* RbMnO₆I (space group P312), neutral hydrogen interstitial (Hᵢ), 27-atom cell: LAK net spin moment of the cell 8 μB, largest spin moment on one atom 2.720 μB
* ZnIn₆SiN₈ (space group P4̄2m), antimony-for-silicon substitution (Sb(Si)), 1 in 4: DFT (PBEsol) (remark: doubtful) net spin moment of the cell 0.492 μB, largest spin moment on one atom 0.024 μB
* MgSc₂MoO₆ (space group R3), neutral magnesium antisite on the scandium site (Mg(Sc)) (site 1 of 2), 40-atom cell: DFT (PBEsol) net spin moment of the cell 7 μB, largest spin moment on one atom 1.144 μB
* eulytine-type bismuth germanate, tantalum-for-bismuth substitution (Ta(Bi)), 1 in 8: DFT (r2SCAN) net spin moment of the cell 2 μB, largest spin moment on one atom 0.113 μB
* ordered Sn₀.₅GeSi₁.₅N₄ (space group R3m), bismuth-for-germanium substitution (Bi(Ge)) (4-fold site), 1 in 4: hybrid DFT (HSE06) (remark: doubtful) net spin moment of the cell 0.500 μB, largest spin moment on one atom 0.140 μB
* CsRbAg2HfSe4 (space group P2), Bi substituting for Hf, 1 in 4: r2SCAN+D3(BJ)-ATM net spin moment of the cell 1 μB, largest spin moment on one atom 0.171 μB
* ScZnRhO₄ (space group Imma), neutral vacancy on the zinc sublattice (V(Zn)), 28-atom cell: SOGGA (remark: doubtful: the moment doesn't fit the electron count, so bands are partly filled on this k-mesh) net spin moment of the cell 1.5 μB, largest spin moment on one atom 0.297 μB
* stannite Cu₂HgSiTe₄, tantalum-for-mercury substitution (Ta(Hg)), 1 in 5: DFT (PBEsol) (remark: doubtful: a missing or small moment may come from starting with too little spin, or none) net spin moment of the cell 0.499 μB, largest spin moment on one atom 0.209 μB
* CdZn₂O₃ (space group Pm), nitrogen-for-oxygen substitution (N(O)) (site 4 of 6), 4.17% N: BLYP net spin moment of the cell 1 μB, largest spin moment on one atom 0.571 μB
* 1T-stannic sulfide, Re substitutional on Sn, on 1 of 9 sublattice sites: r2SCAN+rVV10 net spin moment of the cell 3 μB
* Ga2AlBN4 (space group P-42m), neutral N vacancy, 32-atom cell: DFT (PBEsol) net spin moment of the cell 1 μB, largest spin moment on one atom 0.120 μB
* ScAl4N5 (space group Cm), Si substituting for N (site 4 of 5), 1 in 15: DFT (PBEsol) net spin moment of the cell 1 μB, largest spin moment on one atom 0.263 μB
* Sn2Ge3Si3 (space group Amm2), neutral H interstitial, 32-atom cell: DFT (LDA) (remark: doubtful) net spin moment of the cell 0.105 μB, largest spin moment on one atom 0.013 μB
* LaYCN2O2 (space group P3m1), neutral La vacancy, 28-atom cell: DFT (LDA) net spin moment of the cell 2.987 μB, largest spin moment on one atom 0.604 μB
* low cristobalite (silica), niobium-for-silicon substitution (Nb(Si)), 25% Nb: HSEsol net spin moment of the cell 1 μB, largest spin moment on one atom 0.673 μB
* TiSn3S8 (space group P-3m1), Sb substituting for S (site 3 of 4), 1 in 24: r2SCAN+D3(BJ) (remark: doubtful: the moment doesn't fit the electron count, so bands are partly filled on this k-mesh) net spin moment of the cell 0.751 μB, largest spin moment on one atom 0.155 μB
* Rb₂MnSe₂ (space group Ibam), copper-for-manganese substitution (Cu(Mn)), 1 in 6: BEEF-vdW (remark: not the ground state) net spin moment of the cell 24 μB, largest spin moment on one atom 4.250 μB
* copper aluminate spinel, phosphorus-for-oxygen substitution (P(O)), 1 in 16: HSEsol net spin moment of the cell 1 μB, largest spin moment on one atom 0.739 μB
* SrSnO3 (space group P21/m), H substituting for O (site 2 of 3), 1 in 18: MS-B86bl net spin moment of the cell 1 μB, largest spin moment on one atom 0.218 μB
* Rb₄K₂Fe₂O₅ (space group Cm), barium-for-potassium substitution (Ba(K)), 1 in 4: hybrid DFT (HSE06) (remark: doubtful) net spin moment of the cell 0.257 μB, largest spin moment on one atom 3.547 μB
* Mg3Al2Se6 (space group R3), neutral Al-on-Mg antisite, 33-atom cell: DFT (PBEsol) (remark: doubtful) net spin moment of the cell 0.003 μB, largest spin moment on one atom 0.000 μB
* O1-nickel dioxide, copper-for-nickel substitution (Cu(Ni)), 1 in 9: r2SCAN+D3(BJ) net spin moment of the cell 1 μB, largest spin moment on one atom 0.546 μB
* Fr2Te3 (space group Cc), As substituting for Te (5-fold site), 1 in 18: hybrid DFT (HSE06) net spin moment of the cell 1 μB, largest spin moment on one atom 0.272 μB
* AgAlS2 (space group P3m1), Cr substituting for Ag, 1 in 9: DFT (PBEsol) net spin moment of the cell 5 μB, largest spin moment on one atom 3.756 μB